[HSE] thortveitite-type In2Ge2O7: formation energy per atom = -1.69 eV atom⁻¹
[HSE] Hf-Ti-V-Mn compound HfTi2V6Mn3 (Immm): formation energy per atom = 0.25 eV atom⁻¹
[LAK] RbLiMgS2 (rubidium lithium magnesium sulfide) (I-4m2): average electron effective mass = 0.32 m0
[HISS] Lu2AsBi (R-3m), +1.2% (0001) biaxial strain: density of states within about 0.2 eV of the Fermi energy = 0.088 states/eV per atom, total energy per atom referenced to zero strain = 2.885 meV per atom, ⟨σ∥⟩ (tension positive) = 1.506 GPa
[GGA-PBEsol] MnPd2PtO6 (manganese palladium platinum oxide) (Cmmm), +0.75% (001) biaxial strain: density of states within about 0.2 eV of the Fermi energy = 0.418 states/eV per atom, near-EF spin polarization = -42.81 %, largest atomic spin magnetic moment = 3.327 μ_B
[PET-MAD-S 1.6 (machine-learned potential)] RbZnBiF6 (rubidium zinc bismuth fluoride) (P312) (remark: without LO-TO splitting): maximum zone-center phonon frequency (no LO-TO splitting) = 430 1/cm
[DFT-LDA] Fe-Cu-Al compound Fe2CuAl3 (P4/mmm), uniaxial [110] strain of +1.5%, laterally clamped: net magnetization = 0.04 μ_B/atom
[r2SCAN+rVV10+SOC] Be2Ge2P3Bi (C2): calculated band-gap energy = 0.20 eV
[WC] ε-Fe2N-type V2C (remark: doubtful: it includes the strain energy of another functional's geometry): formation energy per atom = -0.55 eV atom⁻¹; vs measured: V2C (phase not stated): formation enthalpy -146 kJ/mol (298 K)
[LDA (VWN)] AuPd (I41/amd), on the lattice of PtPd: density of states within about 0.2 eV of the Fermi energy = 0.759 states/eV per atom
[HSE] GaAlBAs3 (P3m1), -1.5% (0001) biaxial strain: calculated Eg (direct) = 1.168 eV
[HSE] Ag2GaBSe2S2 (C2): mean atomic volume = 20.4 Å3/atom
[GGA-PBEsol] GeC (R3m): ε(0) = 11.1
[r²SCAN] TiTa2N (titanium tantalum nitride) (P4/nmm), fixed TiV2N cell: density of states within about 0.2 eV of the Fermi energy = 0.478 states/eV per atom
[r²SCAN] Sr-Mg-Zn compound SrMgZn (P4/nmm) (remark: without LO-TO splitting): maximum zone-center phonon frequency (no LO-TO splitting) = 226 1/cm
[evGW0@PBEsol] LaSi2TaO8 (I-4m2): calculated Eg (direct) = 5.287 eV